With r2SCAN+rVV10, we obtain for a bilayer of α-In2Se3-type In2Te3 (fourfold side up) on α-In2Se3-type In2Te3 (fourfold side down) in AbBcA AcBbA stacking (registry given bottom first, anions in caps) (remark: not checked against measurements; a layer's own planes slip at some shifts, so it may keep its form only by symmetry) a total energy relative to the AbBcA BaCcB stacking of 121.32 meV per unit cell and a vertical separation between the closest atomic planes of neighboring layers of 4.202 angstrom.
Calculations on a bilayer of α-In2Se3-type In2S3 (fourfold side up) on α-In2Se3-type In2S3 (fourfold side down) in AbBcA AcBbA stacking (at -2% biaxial strain, sites lettered from the bottom, anions in capitals) with rev-vdW-DF2 (remark: not checked against measurements; a layer's own planes slip at some shifts, so it may keep its form only by symmetry) yield a total energy relative to the AbBcA BaCcB stacking of 87.77 meV per unit cell and a vertical separation between the closest atomic planes of neighboring layers of 3.653 angstrom.